CrClF (Pmmn)
functional: DFT-PBE
net magnetic moment: 0.00 μB per atom

LiBS2 (I-42d)
functional: DFT-PBE
net magnetic moment: 0.00 μB per atom

Li2MgH4 (Imma)
functional: DFT (r2SCAN)
net magnetic moment: 0.00 μB per atom

Tl2HgSnTe4 (I-42m)
functional: HSEsol
net magnetic moment: 0.00 μB per atom

Na2ZrSiO5 (P4/nmm)
functional: DFT (r2SCAN)
net magnetic moment: 0.00 μB per atom

Ba4NI4F (I222)
functional: r²SCAN+rVV10
net magnetic moment: 0.00 μB per atom

(C2H6O)(Cl2) (P2/c)
functional: r²SCAN+D4
net magnetic moment: 0.00 μB per atom

Tc2FeAl (Fm-3m)
functional: DFT-PBE
net magnetic moment: 0.00 μB per atom

K2As3 (Fmmm)
functional: r²SCAN+rVV10
net magnetic moment: 0.00 μB per atom

Mn2FeGe2 (Pmma)
functional: DFT (r2SCAN)
net magnetic moment: 1.73 μB per atom

Mg3CuAu2In3 (P-62m)
functional: DFT (r2SCAN)
net magnetic moment: 0.00 μB per atom

CsEuF3 (Pm-3m)
functional: r²SCAN+rVV10
remark: the magnetic order is undecided
net magnetic moment: 1.40 μB per atom